Relaxed structures from a DFT study of Sb on As's site at the Ga core of the 90° Shockley partial in GaAs (F-43m)

They can include metastable forms and reference structures, such as a clean host or a free molecule. Learned potentials proposed many of the starting structures, and made any amorphous part.

The defect in the dipole's cell (As287Ga288Sb), relaxed in r2SCAN:
576
Lattice="19.6274 -19.6999 0.0151 21.968 19.6999 -0.0305 0 0 16.0337" pbc="T T T"
As 20.425 -16.823 0.034
Ga 22.715 -15.99 0.044
As 15.679 -13.538 0.02
As 22.614 -13.533 0.023
Ga 18 -12.714 0.022
Ga 24.89 -12.659 0.015
As 10.984 -10.25 0.031
As 17.971 -10.255 0.008
As 24.87 -10.217 0.001
Ga 20.289 -9.434 0.005
Ga 29.505 -6.195 0.011
Ga 8.67 -6.016 0.041
As 36.23 -3.796 -0.01
As 29.563 -3.737 0.005
Ga 3.822 -2.853 0.04
Ga 1.102 0.418 0.046
As 35.44 2.826 0.012
As 7.554 2.994 0.045
Ga 37.754 3.706 0.002
As 30.598 6.113 0.034
As 23.582 6.177 -0.01
Ga 25.915 7 0
Ga 32.937 6.961 0.007
As 19.011 9.417 -0.006
As 25.966 9.467 0.002
Ga 14.429 10.204 0.016
Ga 21.31 10.258 -0.009
Ga 28.297 10.308 0.018
As 21.282 12.715 -0.007
As 28.305 12.787 0.011
Ga 16.69 13.462 -0.012
Ga 23.587 13.548 -0.003
As 23.483 16.003 -0.005
Ga 18.851 16.798 -0.012
As 8.67 -3.522 0.066
As 3.44 -0.407 0.123
Ga 30.581 3.627 0.085
As 14.406 12.643 0.062
Ga 31.873 -3.015 0.212
Ga 8.054 0.62 0.535
As 32.428 -0.626 0.725
Ga 10.338 0.651 1.589
As 34.72 -0.616 1.751
As 12.299 -3.668 1.944
As 28.791 -0.467 1.94
As 15.043 -0.414 1.929
Ga 24.325 0.436 1.918
As 10.868 3.018 1.932
Ga 13.169 3.728 1.94
As 16.975 -16.822 2.027
Ga 19.279 -15.988 2.037
As 19.166 -13.536 2.024
As 26.015 -13.453 2.024
Ga 14.473 -12.754 2.026
Ga 21.47 -12.712 2.025
As 14.471 -10.275 2.017
As 21.438 -10.257 2.009
As 28.296 -10.234 1.988
Ga 30.611 -9.504 1.992
Ga 9.818 -9.386 2.038
Ga 16.805 -9.443 2.015
Ga 23.736 -9.421 2.009
As 30.606 -7.076 2
As 16.85 -6.976 2.007
As 23.769 -6.97 1.997
As 9.841 -6.895 2.039
Ga 19.184 -6.156 1.999
Ga 26.073 -6.162 1.993
Ga 12.209 -6.122 1.982
As 5.038 -3.66 2.045
As 19.314 -3.695 1.993
As 26.169 -3.706 1.986
Ga 35.108 -3.035 2.009
Ga 14.686 -2.857 1.96
Ga 21.647 -2.856 1.983
Ga 28.473 -2.925 2.006
As 21.972 -0.407 1.962
Ga 17.384 0.398 1.959
Ga 39.27 0.426 1.991
As 17.672 2.849 1.966
As 4.207 2.88 2.044
As 24.628 2.882 1.973
Ga 34.152 3.574 2.016
Ga 19.987 3.689 1.973
Ga 27.002 3.68 1.99
Ga 6.44 3.82 2.028
As 20.108 6.145 1.986
As 27.083 6.149 1.998
As 34.098 6.074 2.003
As 13.242 6.172 1.97
Ga 8.681 7.038 1.954
Ga 15.542 6.952 1.985
Ga 22.42 6.987 1.991
Ga 29.432 6.954 2.043
As 15.569 9.395 2.011
As 22.467 9.445 1.997
As 29.463 9.442 2.022
Ga 17.859 10.226 1.998
Ga 24.785 10.278 2.002
As 17.829 12.677 2.003
As 24.767 12.737 2.003
Ga 20.114 13.518 1.998
Ga 27.087 13.582 2.01
As 20.006 15.973 1.992
Ga 22.286 16.817 1.997
As 21.956 19.274 2.016
Ga 32.892 -6.304 2.109
Ga 7.355 -2.757 2.095
As 31.703 2.778 2.138
As 32.857 -3.873 2.235
Ga 4.523 0.42 2.163
As 6.838 -0.349 2.39
Ga 31.034 0.403 2.449
As 11.523 -0.337 3.616
Ga 11.132 -2.752 3.922
As 38.073 -0.434 3.934
Ga 13.875 0.41 3.911
Ga 27.647 0.413 3.895
Ga 35.691 0.412 3.891
As 14.243 2.858 3.938
As 20.419 -16.825 4.048
As 15.675 -13.552 4.026
As 22.605 -13.538 4.036
Ga 17.997 -12.725 4.026
Ga 24.887 -12.691 4.042
As 10.982 -10.263 4.036
As 17.974 -10.266 4.014
As 24.855 -10.25 4.019
Ga 27.152 -9.461 3.999
Ga 13.316 -9.417 4.022
Ga 20.291 -9.442 4.012
As 20.333 -6.984 3.998
As 27.158 -7.029 3.998
As 13.348 -6.94 4.011
Ga 29.47 -6.328 4.004
Ga 15.694 -6.123 4.008
Ga 22.643 -6.148 3.998
Ga 8.668 -6.005 4.046
As 29.465 -3.913 3.993
As 36.236 -3.772 4.033
As 15.794 -3.654 4.009
As 22.765 -3.693 3.985
Ga 3.784 -2.874 4.044
Ga 18.165 -2.857 3.992
Ga 25.077 -2.866 3.984
As 18.462 -0.408 3.997
As 25.348 -0.413 3.956
Ga 20.829 0.422 3.974
As 28.143 2.837 4.018
As 21.129 2.871 3.973
As 35.41 2.855 4.005
As 7.532 3.017 4.033
Ga 16.55 3.67 3.97
Ga 23.467 3.706 3.977
Ga 37.75 3.692 3.993
Ga 9.796 3.864 3.96
As 16.658 6.125 3.99
As 23.582 6.167 3.99
As 9.813 6.28 3.963
Ga 32.938 6.945 4.016
Ga 12.124 6.999 3.977
Ga 18.961 6.953 3.99
Ga 25.915 6.992 3.998
As 12.126 9.431 3.993
As 19.002 9.406 3.998
As 25.964 9.461 4.003
Ga 14.434 10.185 4.024
Ga 21.301 10.247 4.001
Ga 28.296 10.305 4.018
As 21.269 12.702 4.002
As 28.302 12.787 4.012
Ga 16.687 13.476 4.015
Ga 23.572 13.531 4.004
As 23.455 15.983 4.003
Ga 18.851 16.814 3.989
Ga 22.707 -15.989 4.058
As 8.674 -3.499 4.065
As 3.368 -0.43 4.12
Ga 1.074 0.418 4.057
Ga 30.565 3.617 4.133
As 30.591 6.103 4.076
As 14.422 12.616 4.071
Ga 31.675 -3.041 4.238
Ga 7.961 0.615 4.399
As 31.161 -0.635 4.763
Ga 10.211 0.595 5.418
As 28.858 -0.615 5.752
As 34.782 -0.48 5.943
As 10.894 2.929 5.911
As 16.949 -16.834 6.035
Ga 19.259 -16.001 6.047
As 19.155 -13.547 6.035
Ga 14.511 -12.718 6.032
Ga 21.46 -12.722 6.038
As 14.494 -10.255 6.018
As 21.43 -10.267 6.02
As 28.297 -10.235 6.007
Ga 30.608 -9.488 6.017
Ga 9.817 -9.392 6.039
Ga 16.822 -9.433 6.014
Ga 23.727 -9.431 6.02
As 30.605 -7.055 6.029
As 16.866 -6.973 5.996
As 23.758 -6.983 6.006
As 9.826 -6.901 6.044
Ga 19.196 -6.154 5.998
Ga 26.06 -6.189 6.002
Ga 12.173 -6.055 6.006
As 4.993 -3.698 6.042
As 19.326 -3.698 5.981
As 26.132 -3.745 5.996
As 12.216 -3.563 5.996
Ga 28.431 -3.019 5.977
Ga 21.655 -2.857 5.986
Ga 35.083 -2.945 6.022
Ga 14.626 -2.785 6.017
As 21.966 -0.409 5.968
Ga 17.268 0.415 5.994
Ga 24.291 0.447 5.97
Ga 39.229 0.411 5.964
As 17.673 2.857 5.975
As 24.606 2.89 5.99
Ga 13.188 3.711 5.956
Ga 19.993 3.685 5.977
Ga 26.966 3.706 5.993
Ga 34.23 3.689 6.047
As 20.109 6.144 5.992
As 13.238 6.16 5.974
As 27.069 6.166 6.01
As 34.151 6.151 6.02
Ga 8.684 7.033 5.985
Ga 15.539 6.95 6
Ga 22.422 6.977 5.994
As 15.568 9.393 6.027
As 22.463 9.435 6.003
As 29.454 9.454 6.03
Ga 17.862 10.215 6.004
Ga 24.779 10.259 6.008
As 17.837 12.662 6.008
As 24.749 12.717 6.009
Ga 20.115 13.526 6.005
Ga 27.065 13.549 6.013
As 20.004 15.983 6
Ga 22.287 16.822 6.009
As 21.944 19.278 6.024
As 26.026 -13.49 6.052
Ga 32.901 -6.293 6.086
Ga 7.295 -2.804 6.063
As 14.852 -0.328 6.059
Ga 4.432 0.417 6.132
As 4.212 2.881 6.051
Ga 6.472 3.766 6.064
Ga 29.415 6.978 6.052
As 32.87 -3.857 6.17
As 6.703 -0.404 6.234
As 31.902 2.826 6.154
Ga 32.55 0.443 6.462
As 10.154 -0.403 7.689
Ga 10.818 -2.786 7.923
As 18.515 -0.42 7.936
As 25.51 -0.409 7.907
Ga 27.902 0.428 7.883
Ga 35.926 0.388 7.908
Ga 9.858 3.783 7.94
As 15.682 -13.549 8.038
As 22.613 -13.537 8.044
Ga 18.001 -12.721 8.039
Ga 24.893 -12.674 8.042
As 17.976 -10.263 8.02
As 10.98 -10.249 8.047
As 24.872 -10.228 8.024
Ga 13.317 -9.422 8.015
Ga 20.292 -9.438 8.022
Ga 27.171 -9.414 8.006
As 20.336 -6.979 8.004
As 27.198 -6.971 8.01
As 13.36 -6.947 7.983
Ga 29.506 -6.199 8.026
Ga 15.709 -6.143 7.993
Ga 22.646 -6.141 8.007
As 36.231 -3.796 8.01
As 15.836 -3.686 7.966
As 22.775 -3.683 7.991
As 29.563 -3.74 8.021
Ga 18.193 -2.866 7.979
Ga 25.091 -2.85 7.992
As 38.223 -0.439 8.007
Ga 20.841 0.427 7.952
As 35.438 2.824 8.033
As 7.616 2.886 8.042
As 21.129 2.875 7.985
As 28.179 2.867 7.975
As 14.349 3.003 7.974
Ga 23.461 3.714 7.993
Ga 37.753 3.698 8.022
Ga 16.629 3.752 7.983
As 9.825 6.217 7.968
As 16.703 6.186 8.003
As 23.574 6.168 8.004
Ga 12.126 6.981 7.981
Ga 18.997 6.993 8
Ga 25.905 6.983 8.016
Ga 32.936 6.961 8.024
As 12.129 9.412 7.995
As 19.021 9.438 8.012
As 25.944 9.443 8.018
Ga 14.427 10.202 8.033
Ga 21.318 10.268 8.009
Ga 28.271 10.267 8.036
As 21.282 12.722 8.012
As 28.247 12.73 8.026
Ga 16.69 13.462 8.007
Ga 23.585 13.547 8.016
As 23.475 16.002 8.016
Ga 18.854 16.797 8.012
As 20.421 -16.828 8.055
Ga 22.711 -15.994 8.063
Ga 8.597 -6.114 8.053
As 8.505 -3.659 8.069
Ga 3.812 -2.859 8.064
Ga 1.094 0.414 8.09
Ga 30.581 3.627 8.101
As 30.597 6.113 8.051
As 14.405 12.642 8.079
Ga 31.873 -3.016 8.229
As 3.433 -0.413 8.178
Ga 7.885 0.406 8.193
Ga 13.872 0.617 8.181
As 32.423 -0.626 8.741
Ga 11.66 0.614 9.274
As 34.711 -0.618 9.774
As 12.259 -3.577 9.863
As 21.996 -0.405 9.939
Ga 24.341 0.438 9.915
As 10.963 2.93 9.913
As 16.98 -16.823 10.049
As 19.168 -13.538 10.044
As 26.037 -13.504 10.029
Ga 14.472 -12.76 10.035
Ga 21.471 -12.715 10.045
As 14.475 -10.285 10.016
As 21.438 -10.258 10.027
As 28.296 -10.238 10
Ga 30.61 -9.504 10.009
Ga 16.808 -9.45 10.02
Ga 23.735 -9.418 10.024
As 30.605 -7.077 10.017
As 16.859 -6.985 10
As 23.768 -6.967 10.012
As 9.837 -6.89 10.05
Ga 19.19 -6.159 10.003
Ga 26.071 -6.156 10.01
Ga 12.191 -6.06 9.956
As 19.328 -3.7 9.984
As 26.167 -3.7 10.003
Ga 35.106 -3.036 10.028
Ga 21.658 -2.852 9.988
Ga 28.472 -2.924 10.021
Ga 14.7 -2.816 9.952
As 28.785 -0.465 9.956
As 15.227 -0.402 9.95
Ga 17.513 0.411 9.979
Ga 39.287 0.427 10.029
As 17.709 2.869 9.986
As 24.632 2.885 9.986
Ga 34.148 3.574 10.034
Ga 6.486 3.749 10.024
Ga 20.012 3.702 9.996
Ga 27.004 3.682 10.006
Ga 13.205 3.817 9.961
As 34.096 6.074 10.02
As 13.265 6.236 10.002
As 20.124 6.157 10.004
As 27.084 6.15 10.015
Ga 8.685 7.034 9.959
Ga 15.569 6.983 10.01
Ga 22.431 6.995 10.011
As 15.581 9.419 10.032
As 29.464 9.442 10.04
As 22.473 9.452 10.016
Ga 17.871 10.242 10.019
Ga 24.788 10.282 10.022
As 17.837 12.69 10.023
As 24.768 12.742 10.024
Ga 20.123 13.528 10.02
Ga 27.088 13.582 10.036
As 20.016 15.981 10.015
Ga 22.3 16.822 10.026
Ga 19.284 -15.991 10.059
Ga 9.82 -9.382 10.058
Ga 32.891 -6.305 10.126
As 5.038 -3.658 10.073
Ga 7.361 -2.78 10.127
As 4.231 2.872 10.052
Ga 29.433 6.955 10.062
As 21.983 19.278 10.072
Ga 4.657 0.426 10.16
As 31.7 2.778 10.156
As 32.855 -3.874 10.253
As 7.042 -0.332 10.352
Ga 31.029 0.403 10.466
As 11.804 -0.351 11.572
Ga 11.223 -2.744 11.925
Ga 14.105 0.392 11.942
Ga 27.64 0.414 11.912
Ga 35.689 0.415 11.908
As 14.28 2.868 11.947
Ga 9.835 3.839 11.925
As 9.829 6.265 11.949
As 15.674 -13.549 12.04
As 22.615 -13.544 12.05
Ga 17.997 -12.723 12.041
Ga 24.897 -12.7 12.035
As 17.973 -10.264 12.027
As 24.858 -10.256 12.024
Ga 27.152 -9.457 12.008
Ga 13.319 -9.425 12.009
Ga 20.289 -9.439 12.026
As 13.358 -6.952 11.964
As 20.33 -6.981 12.012
As 27.155 -7.026 12.013
Ga 29.468 -6.327 12.02
Ga 15.708 -6.147 11.998
Ga 22.64 -6.143 12.012
As 29.461 -3.911 12.01
As 15.833 -3.688 11.968
As 22.762 -3.687 11.999
Ga 18.202 -2.868 11.986
Ga 25.074 -2.86 12.002
As 18.614 -0.429 11.977
As 25.339 -0.407 11.972
As 38.07 -0.433 11.955
Ga 20.929 0.426 11.978
As 28.141 2.838 12.036
As 21.155 2.88 11.995
As 35.41 2.857 12.022
Ga 16.574 3.683 11.987
Ga 23.483 3.716 11.997
Ga 37.751 3.694 12.01
As 16.679 6.138 12.01
As 23.594 6.177 12.009
Ga 32.936 6.948 12.034
Ga 12.128 7.021 12.001
Ga 18.978 6.965 12.008
Ga 25.925 7.003 12.017
As 12.126 9.448 12.016
As 19.015 9.418 12.017
As 25.974 9.474 12.022
Ga 14.437 10.193 12.045
Ga 21.313 10.261 12.021
Ga 28.307 10.321 12.037
As 21.286 12.717 12.023
As 28.323 12.808 12.034
Ga 16.69 13.48 12.035
Ga 23.591 13.549 12.029
As 23.488 16.004 12.029
Ga 18.853 16.817 12.009
As 20.441 -16.826 12.064
Ga 22.73 -15.998 12.073
As 10.983 -10.26 12.053
Ga 8.694 -5.978 12.066
As 36.238 -3.769 12.051
As 8.729 -3.466 12.089
Ga 3.826 -2.854 12.081
Ga 1.182 0.424 12.084
As 7.573 2.991 12.058
As 30.591 6.105 12.095
As 14.424 12.622 12.09
As 3.53 -0.398 12.162
Ga 30.562 3.618 12.151
Ga 31.671 -3.039 12.255
Ga 8.112 0.612 12.453
As 31.151 -0.634 12.782
Ga 10.428 0.653 13.292
As 28.848 -0.615 13.771
As 10.893 3.003 13.921
Ga 13.191 3.726 13.943
As 16.957 -16.827 14.049
As 19.157 -13.542 14.05
Ga 14.509 -12.712 14.045
Ga 21.464 -12.72 14.05
As 21.429 -10.264 14.035
As 14.49 -10.248 14.025
As 28.3 -10.23 14.011
Ga 30.609 -9.478 14.038
Ga 16.82 -9.434 14.029
Ga 23.726 -9.431 14.026
As 16.863 -6.975 14.01
As 23.753 -6.981 14.02
As 30.604 -7.048 14.048
Ga 19.193 -6.155 14.015
Ga 26.057 -6.189 14.019
Ga 12.222 -6.126 13.98
As 12.322 -3.673 13.95
As 19.328 -3.698 14
As 26.126 -3.744 14.015
Ga 28.426 -3.02 13.995
Ga 14.715 -2.866 13.991
Ga 21.658 -2.855 14.007
Ga 35.08 -2.944 14.037
As 34.774 -0.48 13.954
As 15.177 -0.432 13.954
As 21.983 -0.407 14.011
Ga 17.486 0.403 13.964
Ga 24.301 0.449 14.002
Ga 39.248 0.419 13.965
As 17.698 2.858 13.99
As 24.612 2.894 14.013
Ga 20.009 3.697 13.998
Ga 26.969 3.71 14.014
As 13.251 6.171 13.989
As 20.122 6.153 14.011
As 27.074 6.172 14.029
As 34.151 6.153 14.036
Ga 8.692 7.037 13.971
Ga 15.548 6.957 14.014
Ga 22.434 6.991 14.014
As 15.574 9.398 14.045
As 22.478 9.45 14.022
As 29.461 9.465 14.048
Ga 17.867 10.219 14.021
Ga 24.796 10.284 14.027
As 17.842 12.665 14.025
As 24.782 12.746 14.03
Ga 20.12 13.53 14.023
Ga 27.105 13.595 14.037
As 20.012 15.987 14.016
Ga 22.296 16.827 14.025
As 21.971 19.284 14.015
Ga 19.27 -15.997 14.06
As 26.031 -13.466 14.052
Ga 9.821 -9.381 14.06
As 9.851 -6.887 14.06
Ga 32.9 -6.289 14.103
As 5.072 -3.643 14.073
Ga 7.396 -2.726 14.115
As 4.231 2.877 14.071
Ga 34.229 3.691 14.063
Ga 6.468 3.799 14.056
Ga 29.417 6.986 14.071
As 32.868 -3.855 14.186
Ga 4.636 0.427 14.208
As 31.901 2.827 14.171
As 6.988 -0.303 14.434
Ga 32.546 0.444 14.478
Sb 11.547 -0.312 15.546
As 25.505 -0.411 15.942
Ga 14.037 0.447 15.9
Ga 27.898 0.427 15.907
Ga 35.928 0.391 15.91
Ga 13.324 -9.431 16.036
Ga 27.175 -9.42 16.019
As 13.367 -6.966 16.008
As 20.328 -6.975 16.027
As 27.199 -6.974 16.025
Ga 15.713 -6.16 16.02
Ga 22.642 -6.144 16.026
As 15.848 -3.703 16.004
As 22.768 -3.684 16.017
Ga 11.125 -2.859 15.959
Ga 18.201 -2.874 16.008
Ga 25.085 -2.852 16.015
As 18.529 -0.428 16.003
As 38.223 -0.438 16.001
Ga 20.849 0.424 16.004
As 14.266 2.892 15.964
As 21.132 2.875 16.008
As 28.179 2.866 15.994
Ga 16.571 3.684 15.991
Ga 23.464 3.721 16.014
Ga 9.804 3.849 15.956
As 16.674 6.134 16.014
As 9.822 6.267 15.974
Ga 12.133 6.985 15.995
Ga 18.973 6.964 16.015
As 12.133 9.416 16.012
